DFT results

Sr₆P₃N (010) surface (space group P2₁/c, monoclinic)
functional: DFT (r2SCAN)
specific surface energy: 0.60 J/m2

Ti₃CN₂ (space group Immm, orthorhombic)
functional: DFT (r2SCAN)
bulk elastic modulus: 286 GPa

Sc₂CuGa₈ (001) surface (space group P4/mmm, tetragonal)
functional: r²SCAN+rVV10
E_vac − EF: 4.42 eV

AgPdZr₂F₁₁ (space group C2/m, monoclinic)
functional: DFT (r2SCAN)
degree of elongation of the equilibrium particle shape: 1.339
flatness of the Wulff construction: 1.08
relative area of the most exposed facet family in the Wulff construction: 32 %
mean specific surface energy of the Wulff polyhedron: 0.40 J/m2
formation energy of a 5-nanometer particle: -3.074 eV per atom
equilibrium crystal shape (ECS) sphericity Ψ: 0.87

Y₁₂Ag₅In (space group Immm, orthorhombic)
functional: DFT (r2SCAN)
calculated band-gap energy: 0.00 eV

Er₂Rh₂Al (space group Immm, orthorhombic)
functional: DFT (r2SCAN)
E_f: -1.01 eV per atom

HfSnO₄ (100) surface (space group Cmmm, orthorhombic)
functional: HSE06, as a correction to r²SCAN+rVV10
HSE06-calculated ionization energy (IE): 8.67 eV
depth of the HSE06 conduction band edge below the vacuum level at the most stable surface: 4.51 eV

Cu₂InGaS₄ (space group I-4, tetragonal)
functional: hybrid DFT (HSE06)
calculated lowest direct bandgap: 1.71 eV
calculated Eg^SOC: 1.70 eV
D_calc: 4.51 g/cm^3
formation energy ΔEcp relative to the most competing phases: 3 meV per atom

Ca₄Pd₄Si₃ (space group C2/c, monoclinic)
functional: DFT (r2SCAN)
D_calc: 5.09 g/cm^3
formation energy ΔEcp relative to the most competing phases: -20 meV per atom
atomization energy per atom: 4.37 eV per atom
DOS at the Fermi level: 0.35 per eV per atom

SrYScTe₄ (space group Pnma, orthorhombic)
functional: hybrid DFT (HSE06)
E_f: -1.68 eV per atom

perovskite ScVO₃
functional: DFT (r2SCAN)
bulk elastic modulus: 202 GPa

MgGa₂SnAs₄ (space group I-42m, tetragonal)
functional: r²SCAN+rVV10
net magnetic moment μ: 0.00 Bohr magnetons per atom

BaSr3Sb2O (space group I4mm), (101) surface
functional: r²SCAN+rVV10
specific surface energy: 0.79 J/m2

AgAu₅ (space group C2/m, monoclinic), slab: large
functional: DFT (r2SCAN)
meta-GGA (r2SCAN) adsorption energy for *H: 0.01 eV
DFT-r2SCAN OOH adsorption energy: 4.194 eV
r2SCAN adsorption energy of H relative to that of OOH: -4.18 eV

CoRu₃ (space group P6₃/mmc, hexagonal)
functional: DFT (r2SCAN)
rigidity modulus: 158 GPa
E-modulus: 401 GPa

Sr₆HfO₈ (space group Fm-3m, cubic)
functional: r²SCAN+U, at the ground state's structure
estimated energy separation from the Ce³⁺ 5d state to the conduction band minimum: 0.51 eV